Computed values

r²SCAN+rVV10 predicts that Cr(110) on SrMoO3(110) (cubic perovskite structure) has a work of separation of 2.91 J/m2, a work of adhesion Wad (at most 2γ_metal) of 2.91 J/m2, a wetting angle of 94 deg and an interfacial distance of 1.27 Å.
r²SCAN+rVV10 predicts that Fm3̄m HfO₂ (110) grown on R3̄m CuGaO₂ (011̄2) has a work of separation of 1.33 J/m2, a minimum atom–atom distance between film and substrate of 1.85 Å and an interface dipole of -1.65 eV.
r²SCAN+rVV10 gives I4/mmm MoSi2(110) on Pm-3m LaPd3(111) a work of separation of 2.77 J/m2, a minimum atom–atom distance between film and substrate of 2.40 Å and a ΔΦ (film relative to the substrate) of 0.46 eV.
r²SCAN+rVV10 predicts that F4̄3m GaN (100) grown on Imma SiB₃ (100) has a work of separation of 4.90 J/m2, a minimum atom–atom distance between film and substrate of 1.44 Å and an interface dipole of 1.94 eV.
r²SCAN+rVV10 gives Imma MgB₇ (010) grown on C2/m BiSe₂ (100) a work of separation of 2.51 J/m2, a minimum atom–atom distance between film and substrate of 2.09 Å and an interface dipole of -1.84 eV.
r²SCAN+rVV10 gives Fm3̄m ThGe (100) grown on Fm3̄m MgS (100) (remark: this method failed a lab check: work of separation) a work of separation of 0.61 J/m2.
r²SCAN+rVV10 predicts that Pna2₁ CdP₂ (010) grown on I4₁/amd TbVO₄ (110) has a work of separation of 0.38 J/m2, a minimum atom–atom distance between film and substrate of 2.23 Å and an interface dipole of -0.77 eV.
r²SCAN+rVV10 gives Fm3̄m YH₂ (111) grown on P4₂/mnm TaO₂ (100) a work of separation of 1.55 J/m2, a minimum atom–atom distance between film and substrate of 1.91 Å and a ΔΦ (film relative to the substrate) of -1.73 eV.
r²SCAN+rVV10 gives the interface between Ga (010) and B-ended VB₂ (0001) (aluminium diboride type) a work of separation of 2.43 J/m2, a work of adhesion Wad (at most 2γ_metal) of 2.43 J/m2 and an interfacial distance of 1.99 Å.
r²SCAN+rVV10 predicts that P6₃/mmc Ti₃SiC₂ (0001) grown on Cmmm BiTi₈O₇ (010) has a work of separation of 3.31 J/m2, a minimum atom–atom distance between film and substrate of 2.42 Å and a ΔΦ (film relative to the substrate) of 1.70 eV.
r²SCAN+rVV10 gives R3̄m YOF (0001) grown on P4₂/mnm MnF₂ (100) a work of separation of 0.82 J/m2, a minimum atom–atom distance between film and substrate of 2.04 Å and an interface dipole of -1.09 eV.
r²SCAN+rVV10 gives P3̄m1 PtSe₂ (0001) grown on Pnma SrTa₂O₆ (101) (remark: this method failed a lab check: work of separation) a work of separation of 0.38 J/m2.